Computed values

| crystal | space group | case | theory | remark | result |
|---|---|---|---|---|---|
| SiC | P6_3mc | Si primary knock-on atom (PKA), one simulation of a 81 eV primary knock-on atom with 4 bonds to carbon on one of the crystallographically distinct 4H sites, supercell of 192 atoms at 0 K, launched in the [1 -0.61 -0.39 0.7] direction, 33° from head-on to a bonded atom, along a line missing the silicon atom 3.0 Å ahead by 0.7 Å | HSE06 on r2SCAN geometries | not checked against measurements | excess potential energy ΔE_pot over the pristine lattice at the trajectory's highest-energy snapshot 64.83 eV |
| InGaZnO4 | - | recoiling O atom, layered, Ga/Zn-ordered structure, axes b < a < c, bonded to 2 Ga and 2 Zn, 182-atom cell at 0 K, kicked about 3° off the line of one of its bonds, away from that neighbour, 62° from pointing at a bonded neighbour, 102° from the c axis, on a line that passes 1.0 Å from the O atom 4.2 Å ahead, one trajectory after a recoil of 15.7 eV | r2SCAN molecular dynamics | may be off, as a trajectory didn't conserve energy well; may depend on the k-points and the cell's size | ΔE_pot at 313.59 fs (relative to the pristine crystal) 9.63 eV; ΔE_pot at 467.34 fs (relative to the pristine crystal) 8.56 eV |
| AlAs | F-43m | Al primary knock-on atom (PKA), individual trajectory, 144-atom cell, T = 0 K, struck atom bound to 4 As atoms and given 24.8 eV of kinetic energy, directed about 3° from [111] and 3° from the direction of a bonding partner, As atom 2.5 Å forward along the recoil axis at a lateral offset of 0.1 Å | DFT (r2SCAN) | not checked against measurements | excess potential energy ΔE_pot over the pristine lattice at the trajectory's highest-energy snapshot 20.17 eV |
| AlF3 | - | F primary knock-on atom (PKA), α-AlF3, CN = 2 (Al), 176 atoms, 0 K, knock-on ~3° from [0001], 54° from the closest bond, miss distance 0.8 Å to the F atom 4.1 Å in front, one MD run with 15.7 eV PKA energy | DFT (r2SCAN) | not checked against measurements | excess potential energy ΔE_pot over the pristine lattice at the trajectory's highest-energy snapshot 11.78 eV |
| InP | F-43m | P primary knock-on atom (PKA), PKA coordinated by 4 In, 144-atom supercell, 0 K, recoil direction [0.17 -1 0.01], 48° from the direction to a bonded neighbor, impact parameter 1.7 Å with the In atom 4.6 Å ahead, single trajectory, PKA energy 15.7 eV | PBEsol on r2SCAN geometries | not checked against measurements | excess potential energy ΔE_pot over the pristine lattice at the trajectory's highest-energy snapshot 11.22 eV |
| BN | F-43m | recoiling N atom, bonded to 4 B, 184-atom cell at 0 K, kicked along [0.17 -1 0.01], 48° from pointing at a bonded neighbour, on a line that passes 0.6 Å from the N atom 3.6 Å ahead, one trajectory after a recoil of 29.7 eV | r2SCAN molecular dynamics | - | ΔE_pot at 2.78 fs (relative to the pristine crystal) 5.14 eV; ΔE_pot at 3.92 fs (relative to the pristine crystal) 8.61 eV; ΔE_pot at 5.13 fs (relative to the pristine crystal) 11.76 eV; ΔE_pot at 7.86 fs (relative to the pristine crystal) 16.52 eV; ΔE_pot at 12.18 fs (relative to the pristine crystal) 20.72 eV; ΔE_pot at 18.11 fs (relative to the pristine crystal) 23.20 eV |
| MoS2 | - | S primary knock-on atom (PKA), 2H polytype, bonded to 3 Mo, 150-atom cell at 0 K, r2SCAN+rVV10 lattice, recoil about 3° off [0001] and 47° from a bonded neighbour, impact parameter 0.2 Å to the S atom 3.1 Å ahead, single trajectory at 32.6 eV recoil energy | r2SCAN molecular dynamics | - | ΔE_pot at 38.99 fs (relative to the pristine crystal) 13.91 eV; ΔE_pot at 60.19 fs (relative to the pristine crystal) 19.17 eV; ΔE_pot at 87.48 fs (relative to the pristine crystal) 22.42 eV; ΔE_pot at 133.55 fs (relative to the pristine crystal) 22.23 eV; ΔE_pot at 198.4 fs (relative to the pristine crystal) 21.87 eV; ΔE_pot at 295.28 fs (relative to the pristine crystal) 17.91 eV |
| Si3N4 | - | Si primary knock-on atom (PKA), β-Si3N4 structure, PKA coordinated by 4 N, 182-atom supercell, 0 K, recoil direction ~3° from [0001] and 31° from the direction to a bonded neighbor, impact parameter 0.1 Å with the Si atom 2.9 Å ahead, single trajectory at a PKA energy of 106 eV | r2SCAN molecular dynamics | - | ΔE_pot at 412.98 fs (relative to the pristine crystal) 33.12 eV |
| GaP | F-43m | Ga primary knock-on atom (PKA), E_recoil = 11.9 eV, single run, T = 0 K, N = 144 atoms, CN = 4 (P), PKA direction [0.34 0.92 -1], 49° off the PKA→P bond vector, impact parameter b = 1.0 Å to Ga 3.7 Å ahead | RPBE on r2SCAN geometries | not checked against measurements | excess potential energy ΔE_pot over the pristine lattice at the trajectory's highest-energy snapshot 8.57 eV |
| Sb2Te3 | - | Te primary knock-on atom (PKA), tetradymite structure, PKA bonded to 6 Sb, 140-atom supercell at 0 K, r2SCAN+rVV10 lattice, recoil about 3° off a bond axis, pointing toward that neighbour, 3° from the nearest bond direction, 132° from the c axis, impact parameter 0.2 Å with the Sb atom 3.2 Å ahead, single trajectory at 9.09 eV recoil energy | RPBE on r2SCAN geometries | not checked against measurements | excess potential energy ΔE_pot over the pristine lattice at the trajectory's highest-energy snapshot 6.40 eV |
| InGaAs2 | - | recoiling Ga atom, CuAu-ordered zinc blende structure, bonded to 4 As, 144-atom cell at 0 K, kicked about 3° off [100], 51° from pointing at a bonded neighbour, on a line that passes 1.9 Å from the As atom 4.5 Å ahead, one trajectory after a recoil of 17.2 eV | HSE06 on r2SCAN geometries | not checked against measurements | excess potential energy ΔE_pot over the pristine lattice at the trajectory's highest-energy snapshot 14.09 eV |